DFT results

FeSn2 (iron distannide) in Fddd, No. 70
functional: SCAN+rVV10
remark: doubtful: it includes the strain energy of another functional's geometry
E_f: 0.08 eV per atom

Ta3PbC in Cmcm, No. 63
functional: DFT-r2SCAN
E_f: -0.15 eV per atom